tetragonal CaCu2Ga2 (No. 129) by DFT (r2SCAN) => mean net atomic charge of Ca from Bader analysis 1.41 e, mean net atomic charge of Cu from Bader analysis -0.52 e, mean net atomic charge of Ga from Bader analysis -0.18 e
La2Cu2Zn3 (C2/m) by DFT (r2SCAN) => mean net atomic charge of La from Bader analysis 1.18 e, mean net atomic charge of Cu from Bader analysis -0.65 e, mean net atomic charge of Zn from Bader analysis -0.35 e
orthorhombic Ba2ScSnSe5 (No. 36) by r2SCAN+rVV10 => mean net atomic charge of Ba from Bader analysis 1.45 e, mean net atomic charge of Sc from Bader analysis 1.81 e, mean net atomic charge of Sn from Bader analysis 1.00 e, mean net atomic charge of Se from Bader analysis -1.14 e
triclinic CaVP2O7 (No. 2) by r2SCAN+U => mean net atomic charge of Ca from Bader analysis 1.68 e, mean net atomic charge of V from Bader analysis 1.59 e, mean net atomic charge of P from Bader analysis 3.88 e, mean net atomic charge of O from Bader analysis -1.58 e
monoclinic C9H12N2O (No. 4) by r2SCAN+rVV10 => mean net atomic charge of C from Bader analysis 0.23 e, mean net atomic charge of H from Bader analysis 0.14 e, mean net atomic charge of O from Bader analysis -1.26 e, mean net atomic charge of N from Bader analysis -1.29 e
orthorhombic Ni5Ga2Al (No. 65) by DFT (r2SCAN) => mean net atomic charge of Ni from Bader analysis -0.52 e, mean net atomic charge of Ga from Bader analysis 0.33 e, mean net atomic charge of Al from Bader analysis 1.94 e
tetragonal La2Ni3GaSn4 (No. 115) by DFT (r2SCAN) => mean net atomic charge of La from Bader analysis 1.49 e, mean net atomic charge of Ni from Bader analysis -0.62 e, mean net atomic charge of Ga from Bader analysis -0.20 e, mean net atomic charge of Sn from Bader analysis -0.23 e
Ca2IrSi (Amm2) by DFT (r2SCAN) => mean net atomic charge of Ca from Bader analysis 1.37 e, mean net atomic charge of Ir from Bader analysis -2.64 e, mean net atomic charge of Si from Bader analysis -0.09 e
tetragonal Pd7GeAs2 (No. 139) by DFT (r2SCAN) => mean net atomic charge of Pd from Bader analysis -0.10 e, mean net atomic charge of Ge from Bader analysis 0.44 e, mean net atomic charge of As from Bader analysis 0.13 e
LiV3O8 (P21/m) by DFT (r2SCAN) => mean net atomic charge of Li from Bader analysis 0.93 e, mean net atomic charge of V from Bader analysis 2.32 e, mean net atomic charge of O from Bader analysis -0.98 e
tetragonal BaPd2SnAs (No. 139) by DFT (r2SCAN) => mean net atomic charge of Ba from Bader analysis 1.30 e, mean net atomic charge of Pd from Bader analysis -0.53 e, mean net atomic charge of Sn from Bader analysis 0.23 e, mean net atomic charge of As from Bader analysis -0.47 e
La2Pt3AuSb4 (P-4m2) by DFT (r2SCAN) => mean net atomic charge of La from Bader analysis 1.65 e, mean net atomic charge of Pt from Bader analysis -1.16 e, mean net atomic charge of Au from Bader analysis -0.79 e, mean net atomic charge of Sb from Bader analysis 0.25 e
hexagonal SrPdP (No. 187) by DFT (r2SCAN) => mean net atomic charge of Sr from Bader analysis 1.44 e, mean net atomic charge of Pd from Bader analysis -0.55 e, mean net atomic charge of P from Bader analysis -0.88 e
orthorhombic YbPdZn (No. 62) by DFT (r2SCAN) => mean net atomic charge of Yb from Bader analysis 1.37 e, mean net atomic charge of Pd from Bader analysis -1.27 e, mean net atomic charge of Zn from Bader analysis -0.10 e
rhombohedral Pt7Ag6 (No. 166) by DFT (r2SCAN) => mean net atomic charge of Pt from Bader analysis -0.25 e, mean net atomic charge of Ag from Bader analysis 0.29 e
tetragonal La2Pd3InAl4 (No. 115) by DFT (r2SCAN) => mean net atomic charge of La from Bader analysis 1.52 e, mean net atomic charge of Pd from Bader analysis -2.27 e, mean net atomic charge of In from Bader analysis -0.86 e, mean net atomic charge of Al from Bader analysis 1.16 e
tetragonal MoCr2Pt9 (No. 123) by DFT (r2SCAN) => mean net atomic charge of Mo from Bader analysis 1.28 e, mean net atomic charge of Cr from Bader analysis 1.16 e, mean net atomic charge of Pt from Bader analysis -0.40 e
V2MnPd8 (C2/m) by DFT (r2SCAN) => mean net atomic charge of V from Bader analysis 1.22 e, mean net atomic charge of Mn from Bader analysis 0.95 e, mean net atomic charge of Pd from Bader analysis -0.42 e
tetragonal Fr2TlNbO4 (No. 82) by DFT (r2SCAN) => mean net atomic charge of Fr from Bader analysis 0.86 e, mean net atomic charge of Tl from Bader analysis 0.73 e, mean net atomic charge of Nb from Bader analysis 2.61 e, mean net atomic charge of O from Bader analysis -1.26 e
Cs3NaW2O8 (P-3m1) by DFT (r2SCAN) => mean net atomic charge of Cs from Bader analysis 0.88 e, mean net atomic charge of Na from Bader analysis 0.91 e, mean net atomic charge of W from Bader analysis 2.86 e, mean net atomic charge of O from Bader analysis -1.16 e
hexagonal Ti5NiSb3 (No. 193) by DFT (r2SCAN) => mean net atomic charge of Ti from Bader analysis 1.13 e, mean net atomic charge of Ni from Bader analysis -1.17 e, mean net atomic charge of Sb from Bader analysis -1.49 e
monoclinic La2MnGaO6 (No. 14) by r2SCAN+U => mean net atomic charge of La from Bader analysis 2.15 e, mean net atomic charge of Mn from Bader analysis 1.81 e, mean net atomic charge of Ga from Bader analysis 1.99 e, mean net atomic charge of O from Bader analysis -1.35 e
rhombohedral MgAl2Se2S2 (No. 166) by r2SCAN+rVV10 => mean net atomic charge of Mg from Bader analysis 1.71 e, mean net atomic charge of Al from Bader analysis 2.26 e, mean net atomic charge of Se from Bader analysis -1.50 e, mean net atomic charge of S from Bader analysis -1.61 e
orthorhombic RhPd5 (No. 65) by DFT (r2SCAN) => mean net atomic charge of Rh from Bader analysis 0.14 e, mean net atomic charge of Pd from Bader analysis -0.03 e
tetragonal Ta4FeZn (No. 124) by DFT (r2SCAN) => mean net atomic charge of Ta from Bader analysis 0.58 e, mean net atomic charge of Fe from Bader analysis -1.28 e, mean net atomic charge of Zn from Bader analysis -1.03 e
Co3Sb5As (P2/m) by DFT (r2SCAN) => mean net atomic charge of Co from Bader analysis -0.14 e, mean net atomic charge of Sb from Bader analysis 0.14 e, mean net atomic charge of As from Bader analysis -0.25 e
hexagonal NbWSe4 (No. 187) by r2SCAN+rVV10 => mean net atomic charge of Nb from Bader analysis 1.49 e, mean net atomic charge of W from Bader analysis 1.20 e, mean net atomic charge of Se from Bader analysis -0.67 e
monoclinic Sc4GeTeSe2 (No. 10) by DFT (r2SCAN) => mean net atomic charge of Sc from Bader analysis 1.59 e, mean net atomic charge of Ge from Bader analysis -1.98 e, mean net atomic charge of Te from Bader analysis -1.37 e, mean net atomic charge of Se from Bader analysis -1.51 e
Nb4NiGe (P4/mcc) by DFT (r2SCAN) => mean net atomic charge of Nb from Bader analysis 0.61 e, mean net atomic charge of Ni from Bader analysis -1.28 e, mean net atomic charge of Ge from Bader analysis -1.16 e
Ra2CuAmO6 (I4/mmm) by r2SCAN+U => mean net atomic charge of Ra from Bader analysis 1.64 e, mean net atomic charge of Cu from Bader analysis 1.21 e, mean net atomic charge of Am from Bader analysis 2.43 e, mean net atomic charge of O from Bader analysis -1.15 e
double perovskite LiPr2OsO6 by DFT (r2SCAN) => mean net atomic charge of Li from Bader analysis 0.91 e, mean net atomic charge of Pr from Bader analysis 2.23 e, mean net atomic charge of Os from Bader analysis 2.25 e, mean net atomic charge of O from Bader analysis -1.27 e
monoclinic Ba2SiSe4 (No. 11) by r2SCAN+rVV10 => mean net atomic charge of Ba from Bader analysis 1.48 e, mean net atomic charge of Si from Bader analysis 2.25 e, mean net atomic charge of Se from Bader analysis -1.30 e